Q: What does SOGGA give for a Mo atom occupying a Co lattice site (MoCo) in Co2ZrSi2 in I4/mmm (1 in 10)?
A: The N(E) within ~0.4 eV of EF is 0.653 states/eV per atom.

Task: estimate the r²SCAN+SOC result for WRu3CoSi5 in P4mm.
Answer: N(E) within ~0.4 eV of EF 0.438 states/eV per atom

Task: estimate the DFT (PBEsol) result for Al substituting for Ni (site 3 of 3) in VPd4Ni3Ge4 in P-4m2 (1 in 12).
Answer: N(E) within ~0.4 eV of EF 0.581 states/eV per atom, spin polarisation near the Fermi level -4.84 % and largest atomic spin magnetic moment 1.069 μ_B

Task: estimate the r²SCAN+rVV10 result for Ag substituting for Zn in SrZn2 in P6/mmm (1 in 24).
Answer: N(E) within ~0.4 eV of EF 0.655 states/eV per atom

Task: estimate the DFT (PBEsol) result for a neutral Ga vacancy in ZrCuGa in Imm2 (24-atom cell).
Answer: N(E) within ~0.4 eV of EF 0.734 states/eV per atom

Task: estimate the hybrid DFT (HSE06) result for a La atom occupying a Pu lattice site (LaPu) in rock salt PuBi (1 in 16).
Answer: N(E) within ~0.4 eV of EF 0.350 states/eV per atom, spin polarisation near the Fermi level 79.26 %, net spin magnetization integrated over the cell 75.19 μ_B and largest atomic spin magnetic moment 5.139 μ_B

Task: estimate the r²SCAN+SOC result for a Hg atom occupying an Au lattice site (HgAu) (next to 4 In and 4 Sb) in Au3In3BiSb2 in P3m1 (1 in 12).
Answer: N(E) within ~0.4 eV of EF 0.388 states/eV per atom

Q: What does r²SCAN-L give for a Te atom occupying a P lattice site (TeP) in HfTiAsP in P6_3mc (1 in 8)?
A: The N(E) within ~0.4 eV of EF is 0.409 states/eV per atom.